{"formula": "TiAl3-type Pd3In", "case": "(100) surface plane, thickness t = 4.1 Å", "xc": "DFT-PBEsol", "surface energy [J/m2]": 1.6}
{"formula": "Ca2N", "sg": "R-3m, no. 166", "case": "(11-20) surface plane, thickness t = 3.6 Å", "xc": "DFT-PBE", "surface energy [J/m2]": 0.6}
{"formula": "CuAl6", "sg": "C2/m", "case": "(100) surface, 16.8 Å film", "xc": "DFT (LDA)", "remark": "doubtful: it includes the strain energy of another functional's geometry", "surface energy [J/m2]": 1.1}
{"formula": "wurtzite CdTe", "sg": "P63mc", "case": "(11-20) surface, 7.0 Å film", "xc": "PET-OMat-S (machine-learned potential)", "surface energy [J/m2]": 0.2}
{"formula": "Sc2O3", "sg": "R-3c, no. 167", "case": "(0001) surface plane, thickness t = 9.4 Å", "xc": "vdW-DF2", "remark": "doubtful: it includes the strain energy of another functional's geometry", "surface energy [J/m2]": 1.7}
{"formula": "HfTiC2", "sg": "P4/mmm", "case": "(110) surface, 6.7 Å film", "xc": "DFT-PBE", "remark": "doubtful: it includes the strain energy of another functional's geometry", "surface energy [J/m2]": 1.7}
{"formula": "WTiO4", "sg": "I-4m2, no. 119", "case": "(100) surface plane, thickness t = 7.9 Å", "xc": "PBEsol+U", "remark": "doubtful: it includes the strain energy of another functional's geometry", "surface energy [J/m2]": 1.1}
{"formula": "β-Ga2O3", "case": "(100) surface plane, thickness t = 12.1 Å", "xc": "WC", "remark": "doubtful: it includes the strain energy of another functional's geometry", "surface energy [J/m2]": 0.6}
{"formula": "Hf2Al3", "sg": "Fdd2, no. 43", "case": "(100) surface plane, thickness t = 4.7 Å", "xc": "DFT (r2SCAN)", "surface energy [J/m2]": 1.9}
{"formula": "CdHgZn3S5", "sg": "R3m, no. 160", "case": "(11-20) surface plane, thickness t = 5.9 Å", "xc": "DFT-PBE", "remark": "doubtful: it includes the strain energy of another functional's geometry", "surface energy [J/m2]": 0.4}
{"formula": "ScInO3", "sg": "R-3, no. 148", "case": "(0001) surface plane, thickness t = 4.8 Å", "xc": "DFT (LDA)", "remark": "doubtful: it includes the strain energy of another functional's geometry", "surface energy [J/m2]": 1.4}
{"formula": "galena (PbS)", "sg": "Fm-3m", "case": "(001) surface, 11.8 Å film", "xc": "DFT-PBEsol", "surface energy [J/m2]": 0.2}
{"formula": "W4Re", "sg": "R-3m, no. 166", "case": "(0001) surface plane, thickness t = 9.1 Å", "xc": "DFT (LDA)", "remark": "doubtful: it includes the strain energy of another functional's geometry", "surface energy [J/m2]": 4.0}
{"formula": "CuAuTe", "sg": "Cmcm, no. 63", "case": "(010) surface plane, thickness t = 13.3 Å", "xc": "DFT-PBEsol", "surface energy [J/m2]": 0.3}
{"formula": "alpha-quartz SiO2", "sg": "P3221", "case": "(0001) surface, 5.5 Å film", "measured": "SiO2 (quartz, P3121): mean surface energy = 0.78 J/m² (powder)", "xc": "TPSS", "remark": "doubtful: it includes the strain energy of another functional's geometry", "surface energy [J/m2]": 2.4}
{"formula": "Pt", "case": "(111) surface plane, thickness t = 9.2 Å", "measured": "Pt (Fm-3m): mean surface energy = 2.28 J/m² (solid at melting point)", "xc": "DFT-PBE", "surface energy [J/m2]": 1.5}
{"formula": "Co3Ni2Si10", "sg": "C2/m, no. 12", "case": "(100) surface plane, thickness t = 10.9 Å", "xc": "DFT (LDA)", "surface energy [J/m2]": 2.3}
{"formula": "LiBiO3", "sg": "R-3c, no. 167", "case": "(11-20) surface plane, thickness t = 8.1 Å", "xc": "DFT-PBEsol", "surface energy [J/m2]": 1.2}
{"formula": "Bi3SbSeTe5", "sg": "Cm, no. 8", "case": "(010) surface plane, thickness t = 4.3 Å", "xc": "PBEsol+D3", "remark": "doubtful: it includes the strain energy of another functional's geometry", "surface energy [J/m2]": 0.5}
{"formula": "WMo2", "sg": "Fmmm", "case": "(001) surface, 13.3 Å film", "xc": "PET-OMat-S (machine-learned potential)", "surface energy [J/m2]": 2.8}
{"formula": "In6As5Sb", "sg": "Cm", "case": "(010) surface, 13.1 Å film", "xc": "DFT-PBEsol", "surface energy [J/m2]": 0.6}
{"formula": "HfTa2Si6", "sg": "C222, no. 21", "case": "(001) surface plane, thickness t = 13.3 Å", "xc": "DFT-PBEsol", "surface energy [J/m2]": 2.6}
{"formula": "CaMnFeP2", "sg": "I-4m2, no. 119", "case": "(100) surface plane, thickness t = 5.7 Å", "xc": "DFT-PBE", "remark": "doubtful: it includes the strain energy of another functional's geometry", "surface energy [J/m2]": 2.0}
{"formula": "YSc4N5", "sg": "I4/m, no. 87", "case": "(110) surface plane, thickness t = 10.2 Å", "xc": "DFT-PBE", "remark": "doubtful: it includes the strain energy of another functional's geometry", "surface energy [J/m2]": 1.8}